[mBJ] ordered ScGa₀.₅Al₀.₅O₃ (space group Cm): calculated band gap Eg = 4.41 eV
[DFT-PBE] CaV2O6 (space group Fm-3m): E_f = -2.33 eV per atom; vs lab value: CaV2O6 (C2/m): formation enthalpy = -2330 kJ/mol (298 K)
[PET-OMat-S (machine-learned potential)] orthorhombic chromium monoboride, +2% strain along [010], no Poisson relaxation: E_strain = 5.691 meV per atom, axial stress under uniaxial loading (tensile positive) = 10.60 GPa
[MACE-MPA-0 (machine-learned potential)] GeSiN₂O (space group P2₁), under biaxial strain of -1.5% in the (010) plane: E_strain = 4.049 meV per atom, mean in-plane stress σ∥ (positive = tensile) = -3.312 GPa
[DFT-PBEsol] GeSSe (space group Cc): mass density = 4.032 g/cm³, mean nearest-neighbor separation = 2.279 Å; vs lab value: GeSSe (β): density = 3.6 g/cm³ (phase obtained by shock compression)
[vdW-DF-C09] ordered W₀.₇₅Mo₀.₂₅ (space group R3̄m): density of states within about 0.2 eV of the Fermi energy = 0.496 states/eV per atom, average vF = 7.837 10⁵ m/s
[HSE06@PBE] ZrSiO4 (space group P2/c): calculated Eg (direct) = 5.848 eV
[DFT (r2SCAN)] SnSi6C7 (space group R3m), +3% biaxial strain in the (0001) plane, other dimensions held: mh* (harmonic average over directions) = 0.621 mₑ, E_strain = 32.27 meV per atom, mean in-plane stress σ∥ (positive = tensile) = 14.63 GPa
[DFT-PBE] MgPbZrHfO₆ (space group I4̄): calculated band gap Eg = 3.13 eV
[MACE-MPA-0 (machine-learned potential)] ordered In₀.₅Ga₀.₅AlO₃ (space group R3), under biaxial strain of +2.4% in the (0001) plane: E_strain = 15.04 meV per atom, mean in-plane stress σ∥ (positive = tensile) = 9.623 GPa
[DFT-PBEsol] VTaN2 (space group P-3m1): mass density = 11.21 g/cm³, mean nearest-neighbor separation = 2.117 Å, a-axis lattice constant = 2.830 Å, c = 5.552 Å, average Ta-site bond length (6 nearest neighbors) = 2.201 Å
[MACE-MPA-0 (machine-learned potential)] Ti₆AlSiC₄ (space group P6̄m2), under biaxial strain of -2.25% in the (0001) plane: mean atomic volume = 12.0 Å³/atom